{"compound": "Br-Si(100)(2×1) with one Si-Br bond on each dimer atom", "system": "one impact of a neutral 25 eV Ar atom, incident along the normal, on a line that passes 0.93 Å from Br 2.1 Å above the top and 0.70 Å from Si at the top, slab at 0 K", "method": "r2SCAN molecular dynamics", "remark": "not checked against measurements; one trajectory, not a mean", "outgoing kinetic energy of the scattered argon projectile [eV]": 2.05, "Ar energy retention on reflection [%]": 8.2, "Ar reflection angle (from the surface normal) [°]": 36, "Ar scattering angle on reflection (0 = undeflected) [°]": 144}
{"compound": "amorphous SiO2 with 1.4 free OH per nm²", "system": "one impact of a neutral 25 eV Ar atom, incident along the normal, aimed at a point 0.1 Å from the middle of the widest gap between the top atoms, on a line that passes 0.78 Å from O 3.4 Å below the top and 1.48 Å from Si 3.7 Å below the top, slab at 0 K", "method": "r2SCAN molecular dynamics", "remark": "not checked against measurements; the total energy wasn't well conserved; one trajectory, not a mean; a learned potential made the glass", "outgoing kinetic energy of the scattered argon projectile [eV]": 3.84, "Ar energy retention on reflection [%]": 15.4}
{"compound": "(0001) plane of graphite", "system": "one impact of a neutral 30 eV Ar atom, incident along the normal, aimed at a point 0.1 Å from the highest C atom, on a line that passes 0.10 Å from C at the top and 1.36 Å from C at the top, slab at 0 K", "method": "r2SCAN molecular dynamics", "remark": "not checked against measurements; one trajectory, not a mean", "outgoing kinetic energy of the scattered argon projectile [eV]": 5.76, "Ar energy retention on reflection [%]": 19.2, "Ar reflection angle (from the surface normal) [°]": 2, "Ar scattering angle on reflection (0 = undeflected) [°]": 178}